amorphous In-Ga-Zn oxide (In:Ga:Zn = 4:2:3), O atom (bonded to 1 Ga and 2 Zn at 1.78 to 1.97 Å), defect-free, quenched sample 5 by DFT (r2SCAN) (remark: such values missed their lab check; a learned potential made the glass; the sign means little, as η is near 1) -> C_Q(¹⁷O) 3.90 MHz, η$_{Q}$ 0.94
amorphous phase of InGaZnO$_{4}$ (3 K/ps quench), O atom (bonded to 1 In and 2 Ga; 3.08 Å from the defect) at an O vacancy (charge 0; the missing O was bonded to 1 In, 1 Ga and 1 Zn; nearest metals In at 1.7 Å, Zn at 2.0 Å, Ga at 2.1 Å, Zn at 2.8 Å and Ga at 3.1 Å) by DFT (r2SCAN) (remark: such values missed their lab check; a learned potential made the glass; it may ionize in a larger cell) -> C_Q(¹⁷O) 4.57 MHz, η$_{Q}$ 0.66
amorphous In-Ga-Zn-O (In:Ga:Zn = 4:1:1), O atom (bonded to 2 In, 1 Ga and 1 Zn; 3.93 Å from the defect) at an O vacancy holding two H (charge 0; as two H on metals; the missing O was bonded to 3 In and 1 Zn; nearest metals In at 2.1 Å, In at 2.1 Å, In at 2.1 Å, In at 3.3 Å and In at 3.8 Å) by LAK on r2SCAN geometries (remark: such values missed their lab check; a learned potential made the glass; includes a lasting rearrangement of the glass) -> C_Q(¹⁷O) 2.11 MHz
amorphous In-Ga-O with In:Ga = 1:1, O atom (neighbours Ga at 1.86 Å (which has 4 O), Ga at 1.90 Å (4 O), Ga at 1.92 Å (4 O); 2.61 Å from the defect) at an O vacancy (charge 0; the missing O was bonded to 2 In and 1 Ga; nearest metals In at 1.6 Å, In at 1.8 Å, Ga at 2.2 Å, Ga at 3.6 Å and Ga at 3.7 Å) by HSE06 on r2SCAN geometries (remark: such values missed their lab check; a learned potential made the glass) -> C_Q(¹⁷O) 5.65 MHz, η$_{Q}$ 0.17
amorphous In-Ga-Zn-O (In:Ga:Zn = 1:3:2), O atom (bonded to 2 Ga and 1 Zn; 3.17 Å from the defect) at an O vacancy holding one H (charge +1; as H on metal; the missing O was bonded to 2 Ga and 1 Zn; nearest metals Ga at 1.9 Å, Zn at 1.9 Å, Ga at 2.4 Å, Ga at 3.7 Å and Zn at 3.9 Å) by DFT (r2SCAN) (remark: such values missed their lab check; a learned potential made the glass) -> C_Q(¹⁷O) 4.75 MHz, η$_{Q}$ 0.20
amorphous In-Ga-Zn-O (In:Ga:Zn = 1:3:6), O atom (bonded to 2 Ga and 2 Zn at 1.89 to 2.11 Å), defect-free, quenched sample 1 by DFT (r2SCAN) (remark: such values missed their lab check; a learned potential made the glass) -> C_Q(¹⁷O) -2.59 MHz, η$_{Q}$ 0.34
amorphous In-Ga-O with In:Ga = 2:1, O atom (bonded to 1 In and 2 Ga; 2.52 Å from the defect) at an O vacancy holding one H (charge -1; as H on metal; the missing O was bonded to 3 In and 1 Ga; nearest metals In at 1.7 Å, Ga at 2.2 Å, In at 2.2 Å, Ga at 2.5 Å and Ga at 3.5 Å) by LAK on r2SCAN geometries (remark: such values missed their lab check; a learned potential made the glass; metals trap two of the electrons, and in HSE06 such forms are almost never as stable as charge +1) -> C_Q(¹⁷O) 6.32 MHz
amorphous In-Ga-Zn-O (In:Ga:Zn = 10:1:1), O atom (of a hydroxyl; neighbours In at 2.11 Å (which has 6 O), In at 2.13 Å (6 O); H at 0.973 Å; 0.97 Å from the defect) at interstitial H (charge +1; as a hydroxyl; nearest metals In at 2.6 Å, In at 2.6 Å, Ga at 2.7 Å, In at 3.1 Å and Zn at 3.2 Å) by DFT (r2SCAN) (remark: such values missed their lab check; a learned potential made the glass) -> C_Q(¹⁷O) -6.72 MHz, η$_{Q}$ 0.60
amorphous In-Ga-Zn-O (In:Ga:Zn = 2:2:1), O atom (bonded to 3 Ga; 3.14 Å from the defect) at interstitial H (charge +1; as a hydroxyl; nearest metals Ga at 2.5 Å, In at 2.7 Å, Ga at 2.8 Å, Zn at 2.8 Å and In at 2.9 Å) by DFT (r2SCAN) (remark: such values missed their lab check; a learned potential made the glass) -> C_Q(¹⁷O) 5.53 MHz, η$_{Q}$ 0.28
amorphous In-Ga-Zn-O (In:Ga:Zn = 3:1:2), O atom (bonded to 1 In, 1 Ga and 1 Zn; 3.70 Å from the defect) at an O vacancy holding one H (charge -1; as H on metal; the missing O was bonded to 4 In; nearest metals In at 1.9 Å, In at 2.0 Å, In at 2.3 Å, In at 2.3 Å and Ga at 3.5 Å) by LAK on r2SCAN geometries (remark: such values missed their lab check; a learned potential made the glass; metals trap two of the electrons, and in HSE06 such forms are almost never as stable as charge +1) -> C_Q(¹⁷O) 3.60 MHz
amorphous In-Ga-Zn-O (In:Ga:Zn = 1:1:2), O atom (bonded to 1 In and 2 Ga at 1.83 to 2.26 Å), defect-free, quenched sample 2 by LAK on r2SCAN geometries (remark: such values missed their lab check; a learned potential made the glass) -> C_Q(¹⁷O) 5.23 MHz
amorphous In-Ga-Zn-O (In:Ga:Zn = 2:1:2), O atom (bonded to 2 In and 2 Ga; 3.24 Å from the defect) at an O vacancy (charge +2; the missing O was bonded to 2 In, 1 Ga and 1 Zn; nearest metals Zn at 1.9 Å, Ga at 2.0 Å, In at 2.4 Å, In at 2.6 Å and Ga at 3.3 Å) by HSE06 on r2SCAN geometries (remark: such values missed their lab check; a learned potential made the glass) -> C_Q(¹⁷O) 2.14 MHz
amorphous In-Zn-O with In:Zn = 1:2, O atom (bonded to 2 In and 2 Zn; 3.67 Å from the defect) at interstitial H (charge +1; as a hydroxyl; nearest metals Zn at 2.5 Å, In at 2.5 Å, In at 2.7 Å, In at 2.7 Å and In at 2.8 Å) by LAK on r2SCAN geometries (remark: such values missed their lab check; a learned potential made the glass) -> C_Q(¹⁷O) 2.67 MHz
amorphous In-Ga-Zn oxide (In:Ga:Zn = 2:1:1), O atom (bonded to 2 In and 2 Zn at 1.90 to 2.25 Å), defect-free, quenched sample 7 by r2SCAN with semicore states (remark: such values missed their lab check; a learned potential made the glass; the sign means little, as η is near 1) -> C_Q(¹⁷O) 1.37 MHz
amorphous In-Ga-Zn-O (In:Ga:Zn = 1:2:1), O atom (bonded to 1 In, 1 Ga and 1 Zn; 3.35 Å from the defect) at interstitial H (charge +1; as a hydroxyl; nearest metals Ga at 2.4 Å, Ga at 2.4 Å, Ga at 2.7 Å, Ga at 2.8 Å and Ga at 3.2 Å) by LAK on r2SCAN geometries (remark: such values missed their lab check; a learned potential made the glass; includes a lasting rearrangement of the glass) -> C_Q(¹⁷O) 5.44 MHz
amorphous Ga-Zn-O with Ga:Zn = 1:1, O atom (bonded to 2 Ga and 1 Zn; 2.73 Å from the defect) at interstitial H (charge +1; as a hydroxyl; nearest metals Ga at 2.3 Å, Zn at 2.3 Å, Ga at 2.4 Å, Ga at 2.6 Å and Zn at 2.8 Å) by HSE06 on r2SCAN geometries (remark: such values missed their lab check; a learned potential made the glass) -> C_Q(¹⁷O) 4.92 MHz